Calculated properties

| Compound | Case | Functional | Remark | a_iso(⁶⁷Zn) [MHz] | Axial hyperfine parameter b(⁶⁷Zn) (where A∥ = a + 2b) [MHz] |
|---|---|---|---|---|---|
| ZnO | copper atom occupying a zinc lattice site complexed with a lithium atom occupying a zinc lattice site, charge 0, spin 1, about Cs symmetry, nucleus: Zn with 4 O at 1.95 to 2.04 Å, 3.23 Å from the atom with the most spin, mean of 2 alike | HSE06 hybrid DFT | the isotropic part lacks core polarization | -3.44 | -0.48 |